Compound  Case  Theory  Remark  Result
bare Ru(0001) slab  surface Ru atom (bonded to H and 9 Ru; level with the adsorbate-free surface's top heavy atom; one of 2 alike) beside the adsorbed product of the step BH3 → BH2* + H*, θ = 0.99 nm⁻²  r2SCAN+rVV10  the product may have lower forms  d(Ru–H) 1.94 Å; smallest bonded Ru–Ru distance 2.58 Å; longest Ru-Ru bond distance 2.73 Å
clean (110)-oriented RuAl surface  surface Ru atom (bonded to H, 6 Al and 4 Ru, and to C of the adsorbate; 0.1 Å above the adsorbate-free surface's top heavy atom) beside reacted SiMe3(OMe) (split into C3H9OSi (on Al and Ru) and CH3 (on Al and Ru)), θ = 1.00 nm⁻²  r2SCAN+rVV10  other products may be lower  d(Ru–H) 2.06 Å; smallest bonded Ru–Al distance 2.55 Å; longest Ru–Al bond length 2.65 Å; smallest bonded Ru–Ru distance 2.95 Å; longest Ru-Ru bond distance 3.04 Å; d(Ru–C_ads) 2.29 Å